DFT results

Task: estimate the r2SCAN+rVV10 result for Ag2Hg5GeS8 (space group I-4m2).
Answer: calculated energy band gap 0.14 eV